With r2SCAN on r2SCAN+rVV10 geometries, we obtain for a free-standing Hf0.5Zr0.5O2 slab (parent phase: polar orthorhombic Pca21, orientation: (010), cation layers: 6) (polar axis c, Hf and Zr in alternate planes, 2×1 cell, bare, doped with 2 Y for Hf and 1 O vacancy per 53 Å² cell, dopants in the outermost cation layer) (remark: the same calculation in r2SCAN+rVV10 missed its lab check; includes a rearrangement of a face with the dopants in the middle) a segregation energy from the film's middle (negative if favorable) of 0.088 eV per Y.
Calculations on TaC (Fm-3m) (in tension along [111], other stresses relaxed) with RPBE yield a true tensile stress (at 1% tensile strain) of 4.39 GPa, a true tensile stress (at 2.5% tensile strain) of 10.9 GPa, a true tensile stress (at 5% tensile strain) of 21.3 GPa, a true tensile stress (at 7.5% tensile strain) of 30.8 GPa and a true tensile stress (at 10% tensile strain) of 39.5 GPa.
With HSE06, we obtain for an As vacancy near the interface of Al2O3 on As-terminated In0.5Ga0.5As(001) (3.8 Å into the In0.5Ga0.5As from interface 1, the upper As-terminated (001) face of In0.5Ga0.5As against Al2O3, at a site bonded to 2 Ga + 2 In) (remark: one site in one model) a net spin moment (charge state +2) of 1 μB, a shortest distance across the vacancy, Ga-Ga (charge state +2) of 4.69 Å and a largest Hirshfeld spin of one atom, on Ga (charge state +2) of 0.44 μB.
Calculations on an O atom (bonded to 4 In; 2.78 Å from the defect) at interstitial H (charge +1; as a hydroxyl; nearest metals Zn at 2.5 Å, In at 2.7 Å, In at 2.8 Å, In at 2.8 Å and In at 3.4 Å) in amorphous oxide with a metal composition of In:Ga:Zn = 10:1:1 with r2SCAN (remark: such values missed their lab check; a learned potential made the glass) yield a quadrupole coupling C_Q of ¹⁷O of 3.15 MHz and a field-gradient asymmetry η of 0.20.